Formula; Space group; Case; Method; Remark; Result
(010)-oriented Pd₆ZnIn₅ surface; C2/m, monoclinic; 20.5 Å thick film; HISS; -; WF 4.60 eV
Sr₂Hf₃S₈; C2/m, monoclinic; Se_S (site 2 of 3), 1-in-16 replacement; PBEsol; -; "calculated maximum bandgap in the neighbourhood of the Fermi energy 1.495 eV; calculated E_LUMO − E_HOMO 1.495 eV"
ZrTiCoPd; -; slab cut parallel to the (110) plane, thickness ≈ 8 Å, indices referred to the ordered cell, Ir substituted for the outermost Co; SCAN+rVV10; -; electronic density of states near the Fermi level (within about 0.2 eV) 0.749 states/eV per atom
Zr₂Ni₃; Cmce, orthorhombic; -; r2SCAN; -; calculated VBM–CBM gap 0.00 eV
ZrTi2NbN4; P4mm; -; r2SCAN; -; "lattice parameter a 3.106 Å; lattice parameter c 8.734 Å"
TaSn2Pt2Se10; P-3m1; neutral Sn-on-Pt antisite, 45-atom cell; HSE06+D3(BJ); -; electronic density of states near the Fermi level (within about 0.4 eV) 0.138 states/eV per atom
Zr₂CuAs₄; P4̄m2, tetragonal; -; MS-PBEl; -; electronic density of states near the Fermi level (within about 0.4 eV) 0.258 states/eV per atom
(110)-oriented MoRh surface; P4/mmm, tetragonal; 11.5 Å thick film; MS0; doubtful: it includes the strain energy of another functional's geometry; surface formation energy 3.17 J m⁻²
(100)-oriented SrRuGe₃ surface; I4mm, tetragonal; 6.6 Å thick film; r2SCAN; -; electronic density of states near the Fermi level (within about 0.2 eV) 0.542 states/eV per atom
HfZrS₂Te₂; C2/m, monoclinic; 2D form, 2L; r²SCAN+D3(BJ); -; electronic density of states near the Fermi level (within about 0.2 eV) 0.108 states/eV per atom
NbV2C; Cmcm; (010) surface, 8.8 Å film; optB88-vdW; -; calculated VBM–CBM gap 0.00 eV
Ta₂FeB₂; P4/mbm, tetragonal; -; HSE12s; -; "electronic density of states near the Fermi level (within about 0.4 eV) 0.207 states/eV per atom; spin polarisation in the vicinity of the Fermi level -7.32 %; highest spin magnetic moment among all atomic sites 3.123 μ_B"
Mo₃ReS₆Se₂; Pmm2, orthorhombic; neutral S_Se, 24-atom cell, chemical potentials of the pure elements; LDA; doubtful: it includes the strain energy of another functional's geometry; E_form -0.86 eV
MoWVReTe₈; Cm, monoclinic; -; rev-vdW-DF2; -; "hole eff. mass (directional harmonic avg.) 1.923 m0; mixing enthalpy with respect to Imm2 Mo₂VReTe₈ and Imm2 W₂VReTe₈ -0.674 meV/atom"
Au₃Cu₄; Fmmm, orthorhombic; -; r2SCAN; -; atomic volume 14.1 A^3/atom
MgHfZn; P4/nmm; -; r2SCAN; -; "lattice parameter a 3.277 Å; lattice parameter c 10.70 Å; volumetric mass density 7.750 g/cc; ⟨dNN⟩ 2.827 Å; shortest interatomic distance 2.799 Å"